DFT results

| compound | space group | case | functional | result |
|---|---|---|---|---|
| As$_3$BiGa$_4$ | P$\bar{4}$3m | - | DFT (r2SCAN) | a-axis length 5.840 angstrom; ρ 5.941 g/cm^3; mean nearest-neighbour distance 2.511 angstrom |
| TaCo$_7$ intermetallic | Fm$\bar{3}$m | - | EAM (force field) | lowest Γ-point phonon frequency excluding acoustic modes (imaginary reported as negative) 107.6 cm-1 |
| Ca2Pt6Si | C2/m | - | HISS | density of states N(E) averaged over approximately E$_F$ ± 0.2 eV 0.249 states/eV per atom |
| ScZr$_2$In$_3$ intermetallic | Cmmm | -2.4% biaxial strain in the (010) plane | MACE-MPA-0 (machine-learned potential) | mean atomic volume 21.8 Å³/atom |